Simulation summary

A Mg–Zn defect pair (Mg_Ga–Zn_Ga) in wurtzite GaN (P6₃mc) (charge 0, spin 1, about Cs symmetry, nucleus: Zn with 4 N at 1.97 to 2.08 Å, part of the defect, 2.08 Å from the atom with the most spin) was studied in PBEsol on HSE06 geometries (remark: probably depends on the cell's size; not a gapped ground state in this method; the isotropic part lacks core polarization), where its isotropic part of the zinc-67 hyperfine coupling equals -13.4 MHz and its ⁶⁷Zn dipolar hyperfine coupling T (A∥ = a_iso + 2T) equals 1.23 MHz.
Within LAK on r2SCAN geometries, an O atom (bonded to 2 In and 2 Ga; 2.70 Å from the defect) at an O vacancy with one H 2.6 Å away (charge -1; as H on metal; the missing O was bonded to 3 In; the metals nearest to the vacant site are In at 1.5 Å, In at 2.0 Å, In at 2.3 Å, Ga at 3.1 Å and Zn at 3.2 Å) in amorphous multicomponent oxide with In, Ga and Zn cations in a mole ratio of 2:3:1 (remark: such values missed their lab check; a learned potential made the glass; metals trap two of the electrons, and in HSE06 such forms are almost never as stable as charge +1) is found to have a ¹⁷O quadrupole coupling constant (C_Q) of 4.04 MHz.
Within PBEsol on HSE06 geometries, Te on As's site next to a vacancy of Ga in zinc-blende GaAs (F-43m) (charge 0, spin 1, about C3v symmetry, nucleus: As with 4 Ga at 2.45 to 2.48 Å, 4.12 Å from the atom with the most spin, mean of 6 alike) (remark: the ground state is unsure; probably depends on the cell's size) is found to have an arsenic-75 quadrupolar coupling constant CQ of 10.2 MHz and an integrated spin magnetization in the atom's Voronoi volume of 0.041 electrons.
Within harmonic transition-state theory on r2SCAN+rVV10//rev-vdW-DF2, H transfer to the surface (Si₂H₆* → SiH₃SiH₂* + H*) on the Si-terminated Mo₃Si(110) slab with a preadsorbed Cl layer of 8.9 atoms nm⁻² (surface cell area 1.35 nm²) (remark: the same calculation in rev-vdW-DF2 missed its lab check on clean surfaces' barriers; the layer rearranges into a higher form than its reference, and a lower one may exist; no saddle, and the path may rise further) is found to have a base-10 logarithm of the per-site reverse rate constant in s⁻¹ at 300 °C and unit coverages of 7.2 and a log10 of the unblocked reaction probability per gas-surface encounter at 300 °C (no blocking by the layer) of -11.2.
A B–O defect pair (B_C–O_C) in cubic diamond (C) (charge 0, spin 1/2, about Cs symmetry, nucleus: O with 2 C at 1.48 Å and 1 B at 1.58 Å, part of the defect, 2.1 Å from the atom with the most spin) was studied in r2SCAN on HSE06 geometries, where its ¹⁷O CQ equals 11.5 MHz and its integrated spin magnetization in the atom's Voronoi volume equals 0.090 electrons.
The reaction O-H* + Si2Cl6 → O-Si(SiCl3)Cl2* + HCl (first ligand exchange; SiCl3 = trichlorosilyl) on AlN(101̄0) with OH on every surface Al and H on every surface N, one per atom (0.93 nm² surface cell) was studied in transition-state theory on rev-vdW-DF2//r2SCAN+rVV10 (remark: r2SCAN+rVV10 missed its lab check on barriers; a barrierless path may exist; a lower path may exist), where its log10 of the reaction rate per free site in s⁻¹ from the gas at 1 Torr and 100 °C equals 0.3, its log10 of the reaction rate per free site in s⁻¹ from the gas at 1 Torr and 200 °C equals 0.1, its log10 of the reaction rate per free site in s⁻¹ from the gas at 1 Torr and 300 °C equals 0.0, its log10 of the reaction rate per free site in s⁻¹ from the gas at 1 Torr and 400 °C equals -0.1, its log10 k_ads→TS (k in s⁻¹) at 100 °C equals 6.8 and its log10 k_ads→TS (k in s⁻¹) at 200 °C equals 7.8.
Within r2SCAN with HSE06 band edges, a Cr atom occupying a Ga lattice site (Cr_Ga) in luzonite Ga₀.₇₅Al₀.₂₅As (alloy with ordered site occupancies) (remark: less sure for a partly filled d or f shell; this method missed its lab check) is found to have a trap level Et − Ev (+/0) of 0.37 eV, a trap depth Ec − Et (+/0) of 1.30 eV, a trap level Et − Ev (0/−) of 0.90 eV and a trap depth Ec − Et (0/−) of 0.77 eV.
A surface Ti atom (bonded to 2 F and 4 O, and to O of the adsorbate; 1.5 Å below the adsorbate-free surface's top heavy atom) beside intact adsorbed EtOH on fluorinated anatase TiO2(101), with 5.2 terminal F and 5.2 bridging F per nm² (coverage 0.86 per nm²) was studied in r2SCAN on r2SCAN+rVV10 geometries (remark: less sure, as electrons probably drifted into a level that the hole pulls down), where its QTAIM charge of Ti in the presence of the core hole, including the hole's charge equals 2.17 e.